{"compound": "Ta2Nb2AsP3", "space_group": "Cm", "method": "LAK", "remark": "doubtful: it includes the strain energy of another functional's geometry", "ΔH_mix relative to Nb4AsP3 (Cm) and Ta4AsP3 (Cm) [meV/atom]": -1.221}